First-principles data

DFT (r2SCAN) run on TiNi4P2(001) surface in P42/mnm, 7.0 Å slab finished: mean distance to the nearest neighbour = 2.245 Å, distance between the film's outermost nuclei = 5.426 Å, shortest distance between two atoms = 2.169 Å
DFT-PBEsol run on GdNiAl in P-62m, (10-10) surface, 11.8 Å film finished: mean distance to the nearest neighbour = 2.620 Å, distance between the film's outermost nuclei = 10.80 Å, shortest distance between two atoms = 2.484 Å
hybrid DFT (HSE06) run on CaBi2O4(001) surface in C2/m, 12.2 Å slab finished: mean distance to the nearest neighbour = 2.156 Å, distance between the film's outermost nuclei = 10.10 Å, shortest distance between two atoms = 2.087 Å
DFT-PBEsol run on RaMnSbF(100) surface in P4/nmm, 9.0 Å slab (remark: not the ground state) finished: mean distance to the nearest neighbour = 2.601 Å, distance between the film's outermost nuclei = 7.089 Å, shortest distance between two atoms = 2.585 Å
DFT-PBEsol run on MgAg2TeSe4(110) surface in Imma, 8.3 Å slab finished: mean distance to the nearest neighbour = 2.686 Å, distance between the film's outermost nuclei = 5.622 Å, shortest distance between two atoms = 2.594 Å
hybrid DFT (HSE06) run on Sr2Cu2ZnO2Se2(100) surface in I4/mmm, 8.1 Å slab finished: mean distance to the nearest neighbour = 2.299 Å, distance between the film's outermost nuclei = 6.641 Å, shortest distance between two atoms = 2.010 Å
DFT (r2SCAN) run on VNiGe(010) surface in P21/m, 12.1 Å slab finished: mean distance to the nearest neighbour = 2.381 Å, distance between the film's outermost nuclei = 10.37 Å, shortest distance between two atoms = 2.331 Å
DFT-PBEsol run on HoVO4 in I41/amd, (110) surface, 5.0 Å film finished: mean distance to the nearest neighbour = 1.793 Å, distance between the film's outermost nuclei = 4.474 Å, shortest distance between two atoms = 1.684 Å
DFT-PBEsol run on RaS2(010) surface in C2/c, 4.8 Å slab finished: mean distance to the nearest neighbour = 2.436 Å, distance between the film's outermost nuclei = 2.803 Å, shortest distance between two atoms = 2.099 Å
DFT-PBEsol run on EuIrSn2(010) surface in Cmcm, 11.0 Å slab finished: mean distance to the nearest neighbour = 2.805 Å, distance between the film's outermost nuclei = 9.031 Å, shortest distance between two atoms = 2.696 Å
DFT (r2SCAN) run on Ba8ZnGa2(110) surface in C2/m, 11.0 Å slab finished: mean distance to the nearest neighbour = 3.352 Å, distance between the film's outermost nuclei = 10.76 Å, shortest distance between two atoms = 3.193 Å
DFT (r2SCAN) run on BaSr2Cu in R-3m, (11-20) surface, 6.5 Å film finished: mean distance to the nearest neighbour = 3.391 Å, distance between the film's outermost nuclei = 4.516 Å, shortest distance between two atoms = 3.030 Å
DFT (r2SCAN) run on PbTe3 in P4/nmm, (100) surface, 8.9 Å film finished: mean distance to the nearest neighbour = 2.939 Å, distance between the film's outermost nuclei = 7.527 Å, shortest distance between two atoms = 2.694 Å
hybrid DFT (HSE06) run on lead hafnate(010) surface in P21/m, 5.1 Å slab finished: mean distance to the nearest neighbour = 2.057 Å, distance between the film's outermost nuclei = 4.189 Å, shortest distance between two atoms = 1.946 Å
DFT (r2SCAN) run on La3ZnN(11-20) surface in R-3c, 3.5 Å slab finished: mean distance to the nearest neighbour = 2.516 Å, distance between the film's outermost nuclei = 1.916 Å, shortest distance between two atoms = 2.302 Å
DFT (r2SCAN) run on Pt2Ni2Cu5Al in C2, (100) surface, 4.2 Å film finished: mean distance to the nearest neighbour = 2.490 Å, distance between the film's outermost nuclei = 2.317 Å, shortest distance between two atoms = 2.393 Å
DFT-PBEsol run on InGa4P5 in R3m, (11-20) surface, 3.9 Å film finished: mean distance to the nearest neighbour = 2.309 Å, distance between the film's outermost nuclei = 2.750 Å, shortest distance between two atoms = 2.283 Å
DFT (r2SCAN) run on Au5Cu6Zn(001) surface in Immm, 17.7 Å slab finished: mean distance to the nearest neighbour = 2.633 Å, distance between the film's outermost nuclei = 15.86 Å, shortest distance between two atoms = 2.572 Å
DFT (r2SCAN) run on V7Cr(100) surface in I4/mmm, 10.4 Å slab finished: mean distance to the nearest neighbour = 2.475 Å, distance between the film's outermost nuclei = 8.251 Å, shortest distance between two atoms = 2.405 Å
hybrid DFT (HSE06) run on Ga2AlAs3(010) surface in Cc, 3.5 Å slab finished: mean distance to the nearest neighbour = 2.401 Å, distance between the film's outermost nuclei = 1.780 Å, shortest distance between two atoms = 2.398 Å
DFT (r2SCAN) run on SrMgGa4(11-20) surface in P6/mmm, 9.1 Å slab finished: mean distance to the nearest neighbour = 2.797 Å, distance between the film's outermost nuclei = 6.892 Å, shortest distance between two atoms = 2.612 Å
DFT (r2SCAN) run on YNiGa(010) surface in Pnma, 4.2 Å slab finished: mean distance to the nearest neighbour = 2.455 Å, distance between the film's outermost nuclei = 2.360 Å, shortest distance between two atoms = 2.325 Å
DFT (r2SCAN) run on Fe2PtPdNi2 in P4/mmm, (101) surface, 10.2 Å film finished: mean distance to the nearest neighbour = 2.465 Å, distance between the film's outermost nuclei = 8.913 Å, shortest distance between two atoms = 2.358 Å
hybrid DFT (HSE06) run on MgCd2S3(010) surface in Cmc21, 10.6 Å slab finished: mean distance to the nearest neighbour = 2.436 Å, distance between the film's outermost nuclei = 8.779 Å, shortest distance between two atoms = 2.332 Å
DFT (r2SCAN) run on La4CoTe2 in I4/mmm, (100) surface, 12.1 Å film finished: mean distance to the nearest neighbour = 2.890 Å, distance between the film's outermost nuclei = 10.76 Å, shortest distance between two atoms = 2.356 Å
DFT-PBEsol run on IrCo8(001) surface in I4/mmm, 3.5 Å slab finished: mean distance to the nearest neighbour = 2.328 Å, distance between the film's outermost nuclei = 1.647 Å, shortest distance between two atoms = 2.308 Å
DFT (r2SCAN) run on LuB12 in Fm-3m, (001) surface, 3.7 Å film finished: mean distance to the nearest neighbour = 1.736 Å, distance between the film's outermost nuclei = 2.475 Å, shortest distance between two atoms = 1.647 Å
DFT (r2SCAN) run on LaYGeSe(11-20) surface in R3m, 6.3 Å slab finished: mean distance to the nearest neighbour = 2.906 Å, distance between the film's outermost nuclei = 4.414 Å, shortest distance between two atoms = 2.836 Å
DFT (r2SCAN) run on copper gallium telluride(11-20) surface in P3m1, 8.5 Å slab finished: mean distance to the nearest neighbour = 2.550 Å, distance between the film's outermost nuclei = 7.168 Å, shortest distance between two atoms = 2.491 Å
DFT (r2SCAN) run on Rb2AgRhCl6(11-20) surface in P-3m1, 10.4 Å slab finished: mean distance to the nearest neighbour = 2.568 Å, distance between the film's outermost nuclei = 10.29 Å, shortest distance between two atoms = 2.354 Å
DFT (r2SCAN) run on Ca3Zn2Si4 in C2/m, (110) surface, 7.7 Å film finished: mean distance to the nearest neighbour = 2.546 Å, distance between the film's outermost nuclei = 6.240 Å, shortest distance between two atoms = 2.305 Å
hybrid DFT (HSE06) run on CsLaTe2 in R3m, (11-20) surface, 4.7 Å film finished: mean distance to the nearest neighbour = 3.278 Å, distance between the film's outermost nuclei = 2.828 Å, shortest distance between two atoms = 3.075 Å